First-principles data

- Mo(110), with half a layer of O in threefold hollows (2×1), surface Mo atom (bonded to O and 10 Mo, and to N of the adsorbate; 1.0 Å below the adsorbate-free surface's top heavy atom) beside intact adsorbed Sn(NMe2)4, coverage 0.89 per nm²: PBEsol ΔSCF on r2SCAN+rVV10 geometries (remark: its lab check passed, but had no case like this) Mo 3d5/2 core-level binding energy (CLBE, Fermi-level reference, aligned to one measured peak) 228.07 eV, Mo 3d5/2 core-level shift with respect to the substrate line 0.17 eV